breakdown of MoO₂(CH₃)Cl already adsorbed on molybdenum (110) into MoO₂Cl* and CH₃*; RPBE//rev-vdW-DF2 (remark: this method puts whole depositions too far uphill); ΔE of reaction with adsorbates at infinite separation -0.45 eV
Si(100)-(2×1), with one H on each dimer atom, reaction [C4H9O3P]H* + Ru(EtCp)2 → [C4H9O3P]Ru(EtCp)* + EtCpH (Ru(EtCp)2 = bis(ethylcyclopentadienyl)ruthenium) at a full inhibitor layer of butylphosphonic acid (bound by BuPO3H2 + H* → PC4H10O3* + H2; 5.1 per nm²), less one molecule per cell,, 1.18 nm² cell; HSE06-D3(BJ)//r²SCAN+rVV10 (remark: not checked against measurements); reaction energy from the separated reactants to the adsorbed products 2.12 eV; reaction energy from the separated reactants to the separated products 3.04 eV
loss of one H atom from adsorbed CH₄ to the Ru(0001) surface, leaving CH₃* and H*; r²SCAN+rVV10//rev-vdW-DF2 (remark: not checked against measurements); ΔE of reaction with adsorbates at infinite separation -0.67 eV
Al(C₂H₅)₃Cl + Ta(CH₃)₃Cl → Ta(C₂H₅)(CH₃)₃Cl + Al(C₂H₅)₂Cl reaction with all species adsorbed on Al-terminated Al₃Ta(110); rev-vdW-DF2 (remark: this method puts whole depositions too far uphill); ΔE of reaction with adsorbates at infinite separation 0.26 eV
surface reaction CH₃I* → CH₃* + I* on the Ni-terminated δ-Ni₂Si(100) surface (axes b < a < c); rev-vdW-DF2 (remark: not checked against measurements); ΔE of reaction with adsorbates at infinite separation -1.22 eV
H-covered Si(001)-2×1, strained by −3.0% in its plane, reaction Sn (second layer) + Si (top layer) → Sn (top layer) + Si (second layer) (direct exchange between the top two layers; the two bonded atoms swap places directly, with no adatom or vacancy to help), periodic surface cell, 2.22 nm²; HSE06-D3(BJ)//r²SCAN+rVV10 (remark: not checked against measurements); ΔE_rxn -0.07 eV
the reaction SiH2I2* → SiHI2* + H* on Si-terminated ZrSi2(021) (axes c < a < b); RPBE//rev-vdW-DF2 (remark: not checked against measurements); ΔE of reaction with adsorbates at infinite separation -1.29 eV
the reaction WOF4* + B* → WOF3* + BF* on W(110); rev-vdW-DF2 (remark: this method puts whole depositions too far uphill); ΔE of reaction with adsorbates at infinite separation -1.19 eV
SiCl₃OH(ads) → SiCl₃(ads) + OH(ads) on Mo₃Si(110) with Si termination; rev-vdW-DF2 (remark: not checked against measurements); ΔE of reaction with adsorbates at infinite separation -0.66 eV
clean Si(001)-(2×1) under −3.0% biaxial strain, reaction P (adatom) + Si (top layer) → P (top layer) + Si (adatom) (an adatom's exchange into the top layer), periodic surface cell, 2.22 nm²; HSE06-D3(BJ)//r²SCAN+rVV10 (remark: not checked against measurements); ΔE_rxn 0.43 eV; reaction energy to the product at the most stable site found 0.12 eV
methylated amorphous SiO₂ with 2.8 × 10¹⁴ Si-CH₃/cm² and 1.4 × 10¹⁴ OH/cm² (SiOCH model), reaction Co(CO)3(NO) → Co(CO)2(NO)* + CO, simulation cell cross-section 1.45 nm²; HSE06-D3(BJ)//r²SCAN+rVV10 (remark: not checked against measurements; its electronic state is in doubt; one patch of a glass that a learned potential made; the slab may have a lower form); reaction energy from the separated reactants to the adsorbed products 0.41 eV; reaction energy from the separated reactants to the separated products 0.84 eV; reaction energy for desorption of the gaseous product 0.42 eV
surface step cyclo[CH(SiH₂)CHCHCHCH]* → (Cp)* + SiH₂* on the Si-terminated C54-TiSi₂(111) surface; RPBE//rev-vdW-DF2 (remark: not checked against measurements; the surface itself rearranges); ΔE of reaction with adsorbates at infinite separation -0.20 eV
NH₂ dissociation to NH + H on Rh(111) with 7.9 preadsorbed NH per nm², cell cross-section 1.01 nm^2; r²SCAN+rVV10//rev-vdW-DF2 (remark: not checked against measurements; the layer rearranges into a higher form than its reference, and a lower one may exist; the slab's lower magnetic state isn't used); ΔE of reaction with adsorbates at infinite separation 0.49 eV
CH₃NH₂* → CH₃NH* + H* on the Si-terminated NbSi₂(10-12) surface; RPBE//rev-vdW-DF2 (remark: not checked against measurements; the surface itself rearranges); ΔE of reaction with adsorbates at infinite separation -0.69 eV
CH₃CH(CH₃)NCCHNC(C)CH₃* → CH₃CH(CH₃)NCCHN* + CH₃CC* on Al/Co-terminated CoAl(110); optB88-vdW//rev-vdW-DF2 (remark: not checked against measurements); ΔE of reaction with adsorbates at infinite separation 0.03 eV
β-Si₃N₄(0001) surface with OH and NH densities of 6.0 and 6.0 nm⁻², respectively, reaction O-H* + HfCp2Me2 → O-Hf(C5H5)2Me* + CH4 (HfCp2Me2 = bis(cyclopentadienyl)dimethylhafnium), simulation cell cross-section 1.50 nm²; optB88-vdW//r²SCAN+rVV10 (remark: not checked against measurements; the slab has a lower form); reaction energy from the separated reactants to the adsorbed products -2.80 eV; reaction energy from the separated reactants to the separated products -2.56 eV; reaction energy for desorption of the gaseous product 0.25 eV
CH₂CHCHO + O → CHCHCHO + OH reaction with all species adsorbed on Cu(111); RPBE//rev-vdW-DF2 (remark: not checked against measurements); ΔE of reaction with adsorbates at infinite separation -0.19 eV
dissociation of adsorbed SiH₂SiH₂ into 2 adsorbed SiH₂ on the Si-terminated Mo₅Si₃(110) surface; RPBE//rev-vdW-DF2 (remark: not checked against measurements); ΔE of reaction with adsorbates at infinite separation -0.04 eV
fluorinated α-Al₂O₃(0001), θ(F) = 15.3 nm⁻², ligand transfer F* + Hacac → acac* + HF, which hands acac to a top Al atom (originally bonded to 3 O and 3 F), 1.37 nm^2 surface supercell; RPBE//r²SCAN+rVV10 (remark: not checked against measurements; a surface atom is also pulled from its site; the product has a lower form); reaction energy from the separated reactants to the separated products 2.31 eV; desorption energy of the gaseous reaction product 0.31 eV
reaction Ti(N(CH3)2)3(Cp)* → Ti(cyclo[CCHCHCHCH])(N(CH3)2)3* + H* on N/Ti-terminated TiN(100); optB88-vdW//rev-vdW-DF2 (remark: this method puts whole depositions too far uphill); ΔE of reaction with adsorbates at infinite separation -0.87 eV
splitting of surface-bound NH₂NH into surface-bound NH₂ and NH on the nitrogen-terminated (10-11) face of the epsilon phase of TaN; optB88-vdW//rev-vdW-DF2 (remark: not checked against measurements); ΔE of reaction with adsorbates at infinite separation -3.05 eV
amorphous TiO2 with 4.1 OH per nm², reaction Ru(tmm)(CO)3 → Ru(tmm)(CO)2* + CO (Ru(tmm)(CO)3 = tricarbonyl(trimethylenemethane)ruthenium) at a full inhibitor layer of pyridine (bound by pyridine + H* → C5H6N*; 1.4 per nm²), less one molecule per cell,, 1.46 nm² cell; r²SCAN+rVV10 (remark: not checked against measurements; one patch of a glass that a learned potential made); reaction energy from the separated reactants to the adsorbed products 0.27 eV; reaction energy from the separated reactants to the separated products 0.63 eV
a-HfO₂ with an OH site density of 6.7 sites/nm², reaction [CH3S]* + Hf(NMe2)4 → NMe2* + [CH3S]Hf(NMe2)3 (Hf(NMe2)4 = tetrakis(dimethylamido)hafnium) at a full inhibitor layer of methanethiol (bound by MeSH + OH* → CH3S* + H2O; 3.3 per nm²), less one molecule per cell,, simulation cell cross-section 1.19 nm²; optB88-vdW//r²SCAN+rVV10 (remark: not checked against measurements; one patch of a glass that a learned potential made); reaction energy from the separated reactants to the separated products 0.21 eV
the reaction CH3NH* → CH2NH* + H* on Al-terminated γ-TiAl(110); optB88-vdW//rev-vdW-DF2 (remark: not checked against measurements); ΔE of reaction with adsorbates at infinite separation 0.34 eV
reaction Ru(CH3C(O)CC(CH3)O)(acac)(CO)2* → Ru(acac)(CO)2* + CH3C(O)CC(CH3)O* on Ru/Si-terminated CsCl-type RuSi(110), acac: acetylacetonate; optB88-vdW//rev-vdW-DF2 (remark: this method puts whole depositions too far uphill); ΔE of reaction with adsorbates at infinite separation -1.00 eV
wurtzite CoO(0001) with 5.7 bridging OH per nm² (a model of cobalt's native oxide), reaction [C6H5N]H* + MoCl5 → [C6H5N]MoCl4* + HCl at a full inhibitor layer of aniline (bound by aniline + OH* → C6H6N* + H2O; 3.6 per nm²), 1.40 nm² cell; HSE06-D3(BJ)//r²SCAN+rVV10 (remark: not checked against measurements; the separated products may be too high); reaction energy from the separated reactants to the separated products -0.13 eV
uncovered Ir(111) surface, reaction Cl* + SiMe3* → SiMe3Cl (ligand's removal by a reducing agent's fragment; following SiMe3Cl → SiMe3* + Cl*; the grafted Si is bonded to one Ir of the surface), periodic surface cell, 1.02 nm²; RPBE//r²SCAN+rVV10 (remark: not checked against measurements); net reaction energy to the desorbed, separated products -0.41 eV; ΔE(ads. products), pre-desorption reaction energy 0.07 eV; energy cost of desorbing the gaseous product from the surface -0.48 eV
hydrogenated a-SiC containing 42 atom % H (Si₄₀C₄₄H₆₀ supercell), reaction Si-CH3 + NH3 → Si-NH2 + CH4 of one molecule with one Si-CH3 bond, 3-bond average, typical sites; PBE0-D3(BJ) on r²SCAN+rVV10 geometries (remark: the same calculation in r2SCAN+rVV10 missed its lab check on reaction energies; the glass is a bond-switching model); reaction energy (relative to the gas-phase molecule and pristine glass, by-product in the gas phase, negative if exothermic) -0.67 eV
otherwise H-covered Si(001)-2×1, reaction SiH2CH3* + H* → SiH2* + CH4(g) (elimination from an adsorbed fragment; the group's CH3 leaves with the other site's H) at the two atoms of one dimer (Ge-SiH2CH3 and Ge-H), 2.36 nm² cell; RPBE//r²SCAN+rVV10 (remark: not checked against measurements); reaction energy to separated products at the most favorable site found 0.65 eV
surface reaction AlH₂(N(CH₃)₂)(ads) → AlH₂(ads) + N(CH₃)₂(ads) on RuAl(100) with Al termination; RPBE//rev-vdW-DF2 (remark: this method puts whole depositions too far uphill); ΔE of reaction with adsorbates at infinite separation 0.56 eV
CH₃CH(ads) → CH₂CH(ads) + H(ads) on hexagonal MoSi₂(10-11) (Si termination); RPBE//rev-vdW-DF2 (remark: not checked against measurements); ΔE of reaction with adsorbates at infinite separation 0.41 eV